Zn2Ge3O8 (space group C2/m) / rigid-ion Morse (force field) (remark: without LO-TO splitting) / highest zone-center phonon 905 cm-1